Simulation summary

DD-RSH-CAM gives Ga_Mn in MnCrF₅ in C2/c (1/4 substitution) (remark: doubtful) a theoretical maximum bandgap in the neighbourhood of the Fermi energy of 2.473 eV.
r2SCAN+D3(BJ) predicts that TaNbMoS5Se in P1 has a bulk modulus K of 54 GPa.
r2SCAN+rVV10 predicts that Bi_Pb in Mg₂PbMnO₆ in R3 (1/4 substitution) has a net spin magnetic moment per cell of 11 Bohr magnetons and a largest atomic spin magnetic moment of 2.657 Bohr magnetons.
PBEsol predicts that v_N× in Ca₃GaN in Pm3̄m (35 atoms/cell) has an electronic density of states near the Fermi level (within about 0.4 eV) of 0.719 states/eV per atom.
PBEsol predicts that a (110) slab of half-Heusler ZrNiBi (6.6 Å thick) has a work function φ of 4.02 eV.
LDA predicts that a (001) slab of Ca₂Ni in Cmcm (9.9 Å thick) (remark: doubtful: it includes the strain energy of another functional's geometry) has a surface formation energy of 0.79 J m-2.
r²SCAN predicts that Zn_Mg in Rb₃MgH₅ in I4/mcm (1/4 substitution) has a cell length a of 7.879 Å, a c of 12.12 Å, an average distance from the dopant site to its 4 nearest neighbors of 1.657 Å and a relative change in volume per atom of -1.617 %.
PBEsol predicts that KNa₂YBr₆ in R3 has an atomic volume of 32.5 Å³/atom.
r²SCAN gives the (001) surface of V11Co in Immm (12.3 Å film) a work function φ of 4.81 eV.
LDA gives FePtCu₂ in P4mm a magnetization M of 0.71 μB/atom.
HSE06 gives Ga substituting for Cd (site 4 of 4) in Cd4HgSeTe4 in Cm (1 in 12) (remark: doubtful: it includes the strain energy of another functional's geometry) a substitution energy of 1.18 eV.
r²SCAN gives a (110) slab of NbPdSi in Pnma (9.7 Å thick) an electronic density of states near the Fermi level (within about 0.2 eV) of 0.610 states/eV per atom.
HSE03 gives a (001) slab of TaSn in P2₁3 (13.5 Å thick) an electronic density of states near the Fermi level (within about 0.2 eV) of 0.387 states/eV per atom.
HISS predicts that the (110) surface of Zr8Sn in I4/mmm (20.4 Å film) (remark: doubtful: it includes the strain energy of another functional's geometry) has a surface formation energy of 1.87 J m-2.
LDA gives a (010) slab of LaZn₂GaGe in Imm2 (6.4 Å thick) (remark: doubtful) an electronic density of states near the Fermi level (within about 0.2 eV) of 0.575 states/eV per atom.
r2SCAN+D3(BJ)-ATM predicts that the (11-20) surface of Ti4InSbN2 in P-6m2 (7.9 Å film) has an electronic density of states near the Fermi level (within about 0.2 eV) of 0.593 states/eV per atom.
PBEsol gives Ba2CaRuSe6 in C2/m a magnetization M of 0.01 μB/atom.
TASK predicts that a nanosheet of ScTaO₄ in P2/m (1 layer thick) has an E_vac − E_VBM of 8.35 eV.
r2SCAN+SOC predicts that a (110) slab of Ta₃Ru in Fm3̄m (6.8 Å thick) (remark: doubtful: it includes the strain energy of another functional's geometry) has a surface formation energy of 2.83 J m-2.
rev-vdW-DF2 predicts that Nb substituting for Si (site 2 of 2) in SiSe2 in P21/c (1 in 8) (remark: doubtful) has a theoretical maximum bandgap in the neighbourhood of the Fermi energy of 0.666 eV. Experimentally, undoped SiSe2 (phase not stated) has a band gap of 2.4 eV.
PBEsol gives the (100) surface of MgCe2Ni2 in P4/mbm (3.7 Å film) an electronic density of states near the Fermi level (within about 0.2 eV) of 3.452 states/eV per atom, a spin polarization P close to the Fermi level of 76.52 % and a largest atomic spin magnetic moment of 0.826 Bohr magnetons.
BEEF-vdW gives Zn_Pt in Ti₆PtSn in Pm3̄ (1/4 substitution) (remark: doubtful: it includes the strain energy of another functional's geometry) a substitution energy of 1.81 eV.
SCAN predicts that the (11-20) surface of CdHgS2 in R3m (8.3 Å film) has an EA of 4.64 eV.
MS0 predicts that Ti₃MoIr in Cmcm has an electronic density of states near the Fermi level (within about 0.2 eV) of 1.006 states/eV per atom.
rev-vdW-DF2 predicts that a nanosheet of HfTiSSe₃ in C2/m (N = 2 layers) has an electronic density of states near the Fermi level (within about 0.2 eV) of 0.118 states/eV per atom.
OFR2 gives Baᵢ× in Ba₂NiO₄ in I4/mmm (35 atoms/cell) an electronic density of states near the Fermi level (within about 0.4 eV) of 0.648 states/eV per atom.
LDA gives a (100) film of RuIn3 (about 7 Å thick) (remark: doubtful) a work function φ of 4.05 eV.
PBEsol predicts that a (100) slab of BaCo₂Ga₅ in Immm (6.1 Å thick) has a surface formation energy of 1.16 J m-2.
r²SCAN predicts that a (110) slab of In₂SnSe in I4̄2d (6.7 Å thick) has an E_vac − E_VBM of 4.56 eV.
r2SCAN+SOC predicts that Hf₆PdIn₂ in P6̄2m has an electronic density of states near the Fermi level (within about 0.4 eV) of 0.853 states/eV per atom.
AM05 gives the (110) surface of Pd2AgSb in Fm-3m (6.8 Å film) a work function φ of 4.59 eV.
r²SCAN predicts that Cuᵢ× in Si₁₁C in P4̄m2 (48-site supercell, μ_Si at the Si-rich limit) has a defect formation energy of 1.69 eV.